Computed values

PBEsol run on BaPbZr2O6 [Amm2, no. 38], neutral vacant O site (Va(O)) (site 3 of 4), periodic cell with 30 atoms finished: theoretical largest gap near EF = 1.569 eV, theoretical energy gap between occupied and unoccupied states = 1.482 eV
PBEsol run on Sr2HfTiO6 [I4/m, no. 87], In atom occupying a Ti lattice site (In(Ti)), site fraction 1/4 (remark: doubtful) finished: cell spin magnetic moment = 0.948 μB
PBEsol run on PtNiSi2 [P4mm], (110) surface, 9.2 Å film finished: mean nearest-neighbour (NN) spacing = 2.343 Å, vertical distance between the film's topmost and bottommost nuclei = 7.106 Å, min. internuclear distance = 2.277 Å
r2SCAN run on (110) L10 AuCu surface [P4/mmm, no. 123], 6.2 Å thick layer (remark: doubtful: it includes the strain energy of another functional's geometry) finished: E_surf = 1.32 J m⁻²
PET-OMAD-S (machine-learned potential) run on Cd6SnSb [P4/mmm, no. 123], Pb atom occupying a Sn lattice site (Pb(Sn)), site fraction 1/4 finished: energy of substitution = 0.16 eV
PBEsol run on Pt2SSe3 [Cm, no. 8] finished: min. internuclear distance = 2.404 Å
PET-MAD-S 1.6 (machine-learned potential) run on (110) sodium triselenide surface [Cmc2_1, no. 36], 11.6 Å thick layer finished: E_surf = 0.18 J m⁻²
PBEsol run on CaHgBi [F-43m, no. 216], neutral O at an interstitial site (O(i)), periodic cell with 24 atoms finished: density of electronic states g(E) within roughly 0.4 eV on either side of the Fermi level = 0.471 states/eV per atom
PBE run on zinc metastannate [R32, no. 155], neutral vacant Zn site (Va(Zn)), 40 atoms per supercell, pure elements as reference (remark: doubtful: it includes the strain energy of another functional's geometry) finished: formation energy = 6.19 eV
HSE06 run on magnesium alanate [P-3m1, no. 164], nanosheet, layer count 2 finished: theoretical min. direct gap = 6.166 eV
PBEsol run on YSc3In2N6 [C2/m] finished: E_f = -1.23 eV/atom
r2SCAN run on orthorhombic tungsten ditelluride, nanosheet, layer count 2 finished: density of electronic states g(E) within roughly 0.2 eV on either side of the Fermi level = 0.155 states/eV per atom